DFT-r2SCAN predicts that a Ga atom occupying an Al lattice site next to H at an interstitial site in α-Al2O3 (spin magnetic moments of 0 and 1 μB in charge states +1 and 0, respectively, metastable in charge state 0) (remark: one charge is never the lowest (negative U); from an extrapolated curve; such values missed their lab check) has a relaxation energy in charge state 0, from the equilibrium geometry of charge state +1 of 1.64 eV and a Huang–Rhys factor S for relaxation in charge state 0 from the geometry of charge state +1 of 29.
HISS gives a W atom occupying a Hf lattice site next to a vacant O site in baddeleyite-type HfO2 (3-fold Hf-coordinated O site, mean distance 2.08 Å, total magnetic moment 2 μB for q = -2 and 1 μB for q = -3) (remark: the spin is unsure; such values missed their lab check) a relaxation energy in charge state -2, from the equilibrium geometry of charge state -3 of 0.85 eV, a Huang–Rhys factor S for relaxation in charge state -2 from the geometry of charge state -3 of 24, an effective vibrational energy ħΩ of the charge -2 state along the -2/-3 configuration coordinate of 28 meV, a relaxation energy in charge state -3, from the equilibrium geometry of charge state -2 of 0.83 eV, a Huang–Rhys factor S for relaxation in charge state -3 from the geometry of charge state -2 of 23 and an effective vibrational energy ħΩ of the charge -3 state along the -2/-3 configuration coordinate of 29 meV.